When LaAuGa6 (P4/mmm, tetragonal) is calculated with r²SCAN, the volume is 19.7 Å³/atom.
When ZrMoWO8 (Cm) (at 12 GPa) is calculated with revTPSS, the mean electron mass is 2.44 m_e.
We ran PBEsol on Sc2HfNiCu2Al3 (Amm2, orthorhombic) (+2.4% biaxial strain in the (001) plane) and found that its density of states within about 0.2 eV of the Fermi level is 0.631 states/eV per atom, its energy relative to the unstrained cell is 10.24 meV/atom and its mean in-plane stress, positive in tension is 4.197 GPa.
When NbSeSH (R3m, rhombohedral) (-3% uniaxial strain along [11-20]) is calculated with r²SCAN+D3(BJ), the computed smallest direct gap is 2.374 eV.